First-principles data

## SiGe in Imm2, -1.6% uniaxial strain along [100]
PW91 results
remark: doubtful
m_e*: 0.25 m₀